Calculated properties

Crystal	Symmetry	Method	Remark	Elastic-constant Debye temperature TD [K]
Lu3Ni2PdPb3	P-62m	SevenNet-l3i5 (machine-learned potential)	-	160.5
ordered HgGe0.5Si0.5P2	No. 82	DFT-PBEsol	-	309.9
In2AuAgTe8	No. 2	DFT-PBEsol	-	174.7
NiLa5Te2	No. 55	DFT-PBEsol	-	189.4
Mo4W3Ta	No. 71	DFT-PBEsol	-	398.0
Mg2PtGd5La	No. 38	PET-OMat-S (machine-learned potential)	-	163.4
NbTaCu3O8	No. 1	SevenNet-0 (machine-learned potential)	not the ground state	344.4
RhMo5Nb6	No. 71	DFT-PBEsol	-	414.9